Simulation summary

Within HSE06 hybrid DFT, triclinic ordered BeGeP<sub>0.5</sub>Sb<sub>0.5</sub>As (space group #1) (P1 order with 67% unlike pairs) (remark: doubtful: a label or description may not fit the structure that was computed) is found to have a calculated bandgap energy of 1.0 eV.

Within DFT (PBEsol), rhombohedral SrNiBr<sub>6</sub> (space group #148) (remark: doubtful) is found to have an orientationally averaged effective hole mass (harmonic average) of 1.834 mₑ.

Within r2SCAN+rVV10, orthorhombic Ti<sub>12</sub>CO<sub>3</sub>N<sub>2</sub> (space group #35) (at 10 GPa) is found to have a D(E) averaged from about 0.4 eV below to about 0.4 eV above E<sub>F</sub> of 0.481 states/eV per atom.

Ta3Hg (space group Pm-3n) was studied in vdW-DF-cx, where its lowest zone-center optical phonon frequency (negative if imaginary) equals 68.96 cm⁻¹.

Within r2SCAN+rVV10, monoclinic C<sub>5</sub>RuSe<sub>5</sub> (space group #15) is found to have an average electron effective mass of 2.90 mₑ.

Within M06-SX, monoclinic C<sub>32</sub>H<sub>16</sub>O<sub>6</sub> (space group #14) (at 3 GPa) is found to have a calculated bandgap energy of 1.7 eV.

Within HSE12, tetragonal ordered Zr<sub>0.5</sub>Ti<sub>0.5</sub>FeIrGa (space group #115) is found to have a calculated minimum direct energy gap of 1.798 eV.

wurtzite-stannite Cu2HgGeS4 (space group Pmn21) was studied in CAM-B3LYP, where its calculated minimum direct energy gap equals 4.031 eV. Measurements on it find a band gap of 1.6 eV (high-temperature orthorhombic).

trigonal FrKNaSb (space group #164) was studied in PET-MAD-S 1.6+D3(BJ) (machine-learned potential), where its bulk modulus equals 11 GPa.

Within HSE06 hybrid DFT, MnP-type zirconium monotelluride (at 3 GPa) is found to have a calculated bandgap energy of 0.0 eV.

Within r2SCAN meta-GGA, orthorhombic Sc<sub>3</sub>InAl<sub>2</sub>N<sub>6</sub> (space group #38) is found to have a volume of 11 Å³ per atom.

monoclinic ZrTi<sub>2</sub>V<sub>6</sub> (space group #12) (at 15 GPa) was studied in DFT (PBEsol), where its volume equals 13 Å³ per atom.

Within DFT (PBEsol), orthorhombic mercury tetraborate (HgB<sub>4</sub>O<sub>7</sub>) (space group #63) is found to have a S-wave velocity of the polycrystalline material of 4.172 km/s and a Debye temperature from elastic wave velocities of 682.8 K.

Within PET-OMat-S (machine-learned potential), hexagonal Zr<sub>6</sub>CrSb<sub>2</sub> (space group #189) is found to have a c<sub>44</sub> of 62.02 GPa, a polycrystalline Poisson's ratio ν (Hill average) of 0.304, a polycrystalline P-wave velocity of 4.780 km/s, a S-wave velocity of the polycrystalline material of 2.537 km/s and a Debye temperature from elastic wave velocities of 302.9 K.

hexagonal Sr<sub>2</sub>PdLiAs<sub>2</sub> (space group #187) was studied in revTPSS, where its D(E) averaged from about 0.2 eV below to about 0.2 eV above E<sub>F</sub> equals 0.505 states/eV per atom.

orthorhombic TaCoNiAl<sub>5</sub> (space group #25) was studied in EAM (force field) (remark: doubtful: it relaxed to a cell whose proportions differ from the given one's by over 8%), where its Voigt–Reuss–Hill shear modulus equals 31.30 GPa, its E<sub>Hill</sub> equals 84.68 GPa, its polycrystalline Poisson's ratio ν (Hill average) equals 0.353, its polycrystalline P-wave velocity equals 4.825 km/s, its S-wave velocity of the polycrystalline material equals 2.300 km/s and its Debye temperature from elastic wave velocities equals 310.9 K.